When Sb on W's site in W2O3(PO4)2 (Pnma) (site 4c at 0.2 0.25 0.6, in the growth that favours it most) is calculated with r2SCAN with HSE06 band edges, the formation energy with Fermi level in mid gap is 2.20 eV.
We ran r2SCAN+SOC on Mn1 Pt5 (Cmmm) and found that its orbital moments (spins along b, Mn) is 0.031 μB and its orbital moments (spins along c, Mn) is 0.031 μB.